{"formula": "Al5Pt2Ti", "sg": "I4/mmm", "case": "uniaxial strain ∥ [100]: -2.4%", "xc": "HSE06 hybrid DFT", "density of states within about 0.2 eV of the Fermi energy [states/eV per atom]": 0.265, "elastic strain energy [meV per atom]": 4.851, "uniaxial stress (tension positive) [GPa]": -4.268}
{"formula": "A15 V3Au", "sg": "Pm-3n", "case": "-1% uniaxial strain along [110]", "xc": "MS-B86bl", "density of states within about 0.2 eV of the Fermi energy [states/eV per atom]": 1.610}
{"formula": "Al4Cu2AgIr", "sg": "P3m1", "case": "uniaxial strain ∥ [0001]: +0.8%", "xc": "MN12-L", "density of states within about 0.2 eV of the Fermi energy [states/eV per atom]": 0.222}
{"formula": "AlCrTi4N2", "sg": "P-6m2", "xc": "DFT (PBEsol)", "density of states within about 0.2 eV of the Fermi energy [states/eV per atom]": 0.672, "spin polarisation of the electronic states near the Fermi level [%]": -2.09, "max. atomic spin moment m_s [μB]": 2.194}